Simulation summary

| formula | symmetry | method | Θ_D (elastic) [K] |
|---|---|---|---|
| TiZr3Se8 | Cm | PBEsol | 269.4 |
| Cs2Fe4Se3S | Amm2 | r2SCAN | 313.6 |
| CuTiZr2 | P4/mmm | PBEsol | 334.5 |
| Zn2PbSeS3 | Cm | PBEsol | 227.6 |
| Ni4PdCu3 | R-3m | MACE-MPA-0 (machine-learned potential) | 405.9 |
| AlIn3Se4 | Pm-3m | MACE-MPA-0 (machine-learned potential) | 201.9 |
| Mo3WN4 | Cmm2 | PBEsol | 625.9 |
| Zn5S2Se2Te | Imm2 | PBEsol | 285.0 |
| Zn3Cd3S5Se | P3m1 | PBEsol | 258.8 |
| AlCoIrHf | F-43m | PBEsol | 343.7 |
| Ca2Rb2PAs | P4mm | PBEsol | 207.1 |
| SnMgK2Te4 | I-42m | PBEsol | 161.9 |
| In3GaSb3As | Pmm2 | PBEsol | 210.7 |
| Pb2F2ClBr | P4mm | PBEsol | 192.3 |
| ZnSc2La | P4mm | PBEsol | 259.9 |
| KGeSb | R3m | SG4 | 221.2 |
| Zn4MgSSe4 | R3m | PBEsol | 273.0 |
| TiMo2Si3 | Amm2 | PBEsol | 573.5 |
| Al2InPAs2 | Immm | PBEsol | 355.5 |
| Co4As3PSeS3 | R3 | PBE0-1/3 | 602.7 |
| Sc2IrPd | P4/mmm | PBEsol | 300.8 |
| ZnPtSr2 | R3m | PBEsol | 143.4 |
| InYNa2O4 | P2/m | vdW-DF2 | 449.3 |
| Ba4TeSe3 | R-3m | PBEsol | 202.6 |
| Zn3CdBe3S7 | R3m | PBEsol | 402.8 |
| PtTiSi | P-62m | PET-MAD-S 1.6 (machine-learned potential) | 369.8 |
| Cd3Zn2Te5 | I-4m2 | PBEsol | 181.3 |
| V2In | I4/mmm | HSE06 | 469.4 |
| VNbTa10 | C2/m | PBEsol | 259.8 |
| Ga3AlBa2O8 | P1 | r2SCAN | 365.6 |
| Ga2CuLiSe4 | I-42m | PBEsol | 259.6 |
| Zr2TeS | Pmc21 | MACE-MPA-0 (machine-learned potential) | 308.7 |